Computed values

DFT-PBEsol predicts that V3NbGe8 (Immm) has a density of states within about 0.4 eV of the Fermi energy of 0.444 states/eV per atom.